First-principles data

intermetallic MgRhIn (P4_2/mmc) was studied in r2SCAN, where its ε″ (interband, 0.5 eV) equals 15, its ε″ (interband, 0.75 eV) equals 4.1, its ε″ (interband, 1 eV) equals 3.5, its ε″ (interband, 1.25 eV) equals 6.7, its ε″ (interband, 1.5 eV) equals 8.6 and its ε″ (interband, 2 eV) equals 7.2. Au(AsF6)F (P2_1/c) was studied in r2SCAN+rVV10, where its number of electrons in occupied 5d states per Au atom equals 9.2, its Au 5d-band center vs. VBM (occupied states) equals -1.96 eV, its number of electrons in occupied 4s states per As atom equals 0.6, its As 4s-band center vs. VBM (occupied states) equals -10.61 eV, its number of electrons in occupied 4p states per As atom equals 0.9 and its As 4p-band center vs. VBM (occupied states) equals -6.83 eV. intermetallic YMg2Al6 (P6/mmm) was studied in r2SCAN, where its N(EF) equals 0.37 per eV per atom. Within r2SCAN, intermetallic CaCoNi (Imma) is found to have a magnetic moment on the calcium atom of -0.12 μ_B, a magnetic moment on the nickel atom of 0.42 μ_B and a magnetic moment on the cobalt atom of 1.78 μ_B. CrMn2GeN (P-4m2) was studied in r2SCAN, where its zz component of the N electric-field-gradient tensor in its principal axis system equals -1.03 ×10²¹ V/m², its electric field gradient asymmetry η at the nitrogen nucleus equals 0.00, its absolute value of the nuclear quadrupole coupling constant of nitrogen equals 0.509 MHz and its highest N NQR frequency equals 0.382 MHz. SrPtOsO6 (strontium platinum osmium oxide) (P312) was studied in r2SCAN, where its hole eff. mass (ab plane) equals 5.4 m_0 and its effective mass of holes in the c direction equals 7.2 m_0. Ta2NbSe4S2 (P3m1) was studied in HSE06, where its calculated energy gap equals 0.00 eV. SrEuI2F2 (P4mm) was studied in r2SCAN+rVV10, where its number of electrons in occupied 2p states per F atom equals 5.7 and its F 2p-band center vs. VBM (occupied states) equals -7.49 eV.